DFT results

Calculations on the transition state of the gas-phase reaction MoO2Br2 + B(OH)(OSiH3)2 → MoO2(OB(OSiH3)2)Br + HBr (singlet path; second reactant: a molecular model of boron's hydroxyl; surface modeled: silica) with ωB97X-D3(BJ) (remark: another of the model's groups binds in the highest saddle, which may lie too low) yield a length of the breaking Mo–Br bond of 2.92 Å, a MBO of the breaking Mo–Br bond of 0.48, a length of the breaking H–O bond of 1.31 Å, a MBO of the breaking H–O bond of 0.29, a forming Mo–O bond length of 2.08 Å and a MBO of the forming Mo–O bond of 0.53.
With ωB97X-D3(BJ), we obtain for the product complex for the gas-phase ligand-exchange reaction MoO$_2$Br$_2$ + Zn(C$_2$H$_5$)$_2$ → MoO$_2$(C$_2$H$_5$)Br + Zn(C$_2$H$_5$)Br (singlet) a Mo–Br distance (bond broken in the reaction) of 2.91 Å, a Mayer bond index of the Mo-Br bond that the reaction cleaves of 0.41, a Zn–C distance (bond broken in the reaction) of 4.18 Å, a Mayer bond index of the Zn-C bond that the reaction cleaves of 0.00, a Mo-C internuclear distance for the bond formed in going from reactants to products of 2.10 Å and a Mayer bond order (MBO) of the Mo–C bond created during the reaction of 1.07.
Calculations on gaseous MoBr4 (name: molybdenum tetrabromide) with ωB97X-D3(BJ) yield a Mo(center)–Br(ligand) distance of 2.359 Å, a smallest angle subtended at molybdenum by two bonded bromine atoms of 109 ° and a max. bond angle Br-Mo-Br of 110 °.
Calculations on gaseous MoBr2 with PBE0-D3(BJ) yield a Mo-Br bond length (central atom to ligand) of 2.406 Å, an IAO net atomic charge on the central molybdenum atom of 0.76 e and a net atomic charge of the central molybdenum atom by Bader partitioning of 1.05 e.
With ωB97X-D3(BJ), we obtain for the formation of MoO$_2$Br and CH$_3$Br from MoO$_2$Br$_2$ and CH$_3$ via gas-phase abstraction a bond length r(Mo–Br) (reactant 1, reacting bond) of 2.38 Å, a MBO(Mo–Br) for the reacting bond in the first reactant of 1.03 and a Hirshfeld partial charge on the Mo atom of the first reactant of 0.83 e.
With ωB97X-D3(BJ), we obtain for the gas-phase abstraction MoBr4 + CH3 → MoBr3 + CH3Br a bond length r(Mo–Br) (reactant 1, reacting bond) of 2.36 Å, a MBO(Mo–Br) for the reacting bond in the first reactant of 1.17 and a Hirshfeld partial charge on the Mo atom of the first reactant of 0.49 e.
Calculations on the MoBr$_4$ + AlH$_3$ → MoHBr$_3$ + AlH$_2$Br TS (ligand exchange, gas phase) (triplet path) with ωB97X-D3(BJ) yield a length of the breaking Mo–Br bond of 2.52 Å, a MBO of the breaking Mo–Br bond of 0.81, a length of the breaking Al–H bond of 2.08 Å, a MBO of the breaking Al–H bond of 0.16, a forming Mo–H bond length of 1.69 Å and a MBO of the forming Mo–H bond of 0.74.
With ωB97X-D3(BJ), we obtain for the transition state of the gas-phase reaction MoO2Br2 + SiF(OH)(OSiH3)2 → MoO2(OSiF(OSiH3)2)Br + HBr (singlet path; second reactant: a molecular model of a silanol beside a fluoride; surface modeled: silica) a length of the breaking Mo–Br bond of 2.85 Å, a MBO of the breaking Mo–Br bond of 0.50, a length of the breaking H–O bond of 1.39 Å, a MBO of the breaking H–O bond of 0.20, a forming Mo–O bond length of 2.00 Å and a MBO of the forming Mo–O bond of 0.59.
With ωB97X-D3(BJ), we obtain for the reactant-side complex on the gas-phase pathway from MoO$_2$Br$_2$ + cyclo[OSiH$_2$OSiH$_2$OSiH$_2$OSiH$_2$] to MoO$_2$(OSiH$_2$OSiH$_2$OSiH$_2$OSiH$_2$Br)Br (singlet; second reactant: a molecular model of a siloxane ring of four Si; surface modeled: silica) a Mo–Br distance (bond broken in the reaction) of 2.39 Å, a Mayer bond index of the Mo-Br bond that the reaction cleaves of 1.08, a Si–O distance (bond broken in the reaction) of 1.65 Å, a Mayer bond index of the Si-O bond that the reaction cleaves of 1.03, a Mo-O internuclear distance for the bond formed in going from reactants to products of 2.92 Å and a Mayer bond order (MBO) of the Mo–O bond created during the reaction of 0.09.
Calculations on gaseous MoBr(CO)4⁺ (singlet, cation of: bromotetracarbonylmolybdenum) with ωB97X-D3(BJ) (remark: a ground state's spin is unsure) yield a distance between the molybdenum and bromine atoms of 2.355 Å, a min. Mo-C distance (centre to ligand) of 2.007 Å, a longest centre–ligand distance r$_{max}$(Mo–C) of 2.085 Å, a minimum Br-Mo-C angle of 98 °, a θ$_{max}$(Br–Mo–C) of 141 ° and a smallest angle subtended at molybdenum by two bonded carbon atoms of 73 °.
With ωB97X-D3(BJ), we obtain for the gas-phase ligand exchange MoO2Br2 + AlI3 → MoO2BrI + AlBrI2 a bond length r(Mo–Br) (reactant 1, reacting bond) of 2.38 Å, a MBO(Mo–Br) for the reacting bond in the first reactant of 1.03, a Hirshfeld partial charge on the Mo atom of the first reactant of 0.83 e, a r(Al-I) for the reacting bond of reactant 2 of 2.43 Å, an Al–I Mayer bond order in the second reactant (reacting bond) of 1.29 and a Hirshfeld charge of the aluminum atom in the second reactant of 0.35 e.
Calculations on gaseous MoBr2(CO)2⁺ (doublet, cation of: dibromodicarbonylmolybdenum) with ωB97X-D3(BJ) yield a Mo(center)–Br(ligand) distance of 2.316 Å, a min. Mo-C distance (centre to ligand) of 2.033 Å, a longest centre–ligand distance r$_{max}$(Mo–C) of 2.066 Å, a Br–Mo–Br valence angle of 126 °, a minimum Br-Mo-C angle of 105 ° and a θ$_{max}$(Br–Mo–C) of 110 °.
With ωB97X-D3(BJ), we obtain for the transition state of the gas-phase reaction MoO2Br2 + cyclo[NHSiH2NHSiH2] → MoO2(cyclo[NSiH2NHSiH2])Br + HBr (singlet path; second reactant: a molecular model of a silazane ring of two Si; surface modeled: silicon nitride) a length of the breaking Mo–Br bond of 3.21 Å, a MBO of the breaking Mo–Br bond of 0.30, a length of the breaking H–N bond of 1.39 Å, a MBO of the breaking H–N bond of 0.25, a forming Mo–N bond length of 1.99 Å and a MBO of the forming Mo–N bond of 0.77.
Calculations on gaseous MoBr(CO)3 (name: bromotricarbonylmolybdenum) with ωB97X-D3(BJ) yield a distance between the molybdenum and bromine atoms of 2.433 Å, a min. Mo-C distance (centre to ligand) of 1.930 Å, a longest centre–ligand distance r$_{max}$(Mo–C) of 1.983 Å, a minimum Br-Mo-C angle of 110 °, a θ$_{max}$(Br–Mo–C) of 135 ° and a smallest angle subtended at molybdenum by two bonded carbon atoms of 82 °.
With ωB97X-D3(BJ), we obtain for the gas-phase reaction MoO2Br2 + Si(OCH3)(OSiH3)3 → MoO2(CH3O)Br + SiBr(OSiH3)3 (second reactant: a molecular model of a methoxy group; surface modeled: silica) a bond length r(Mo–Br) (reactant 1, reacting bond) of 2.38 Å, a MBO(Mo–Br) for the reacting bond in the first reactant of 1.03, a Hirshfeld partial charge on the Mo atom of the first reactant of 0.83 e, a r(Si-O) for the reacting bond of reactant 2 of 1.62 Å, a Si–O Mayer bond order in the second reactant (reacting bond) of 1.24 and a partial atomic charge (Hirshfeld) on the reacting silicon of the second reactant of 0.6 e.
Calculations on the pre-reactive complex for gas-phase ligand exchange between MoO$_2$Br$_2$ and BH$_3$ to form MoH(O)$_2$Br and BH$_2$Br (singlet) with ωB97X-D3(BJ) yield a Mo–Br distance (bond broken in the reaction) of 2.43 Å, a Mayer bond index of the Mo-Br bond that the reaction cleaves of 1.09, a B–H distance (bond broken in the reaction) of 1.39 Å, a Mayer bond index of the B-H bond that the reaction cleaves of 0.41, a Mo-H internuclear distance for the bond formed in going from reactants to products of 1.80 Å and a Mayer bond order (MBO) of the Mo–H bond created during the reaction of 0.53.